First-principles data

PbAl2Sb2O7 (R32) by diffusion Monte Carlo on cohesion (with LDA's fixed nodes) -> cohesive energy by diffusion Monte Carlo 5.05 eV per atom
ZrMn4P2 (P42/mnm, no. 136) by r2SCAN -> bulk modulus 124 GPa
Hf5TiC6 (C2/m) by PBEsol+DMFT at 600 K with a fixed double counting, paramagnetic -> paramagnet's gap by DMFT 0.0 eV, mass enhancement by DMFT 1.01, electronic heat capacity coefficient γ by DMFT, per formula unit 4.1 mJ/(mol K²), largest instantaneous local moment along one axis by DMFT 1.47 μB, paramagnet's largest lasting local moment along one axis by DMFT 0.00 μB
Zn2SnSiP4 (I-4, no. 82) by r2SCAN -> energy of formation -0.33 eV per atom